With r²SCAN+U, we obtain for Fe2Pd(P2O7)2 in P21/c a number of electrons in occupied 2p states per O atom of 5.1 and an occupied O 2p band centre relative to the VBM of -3.96 eV.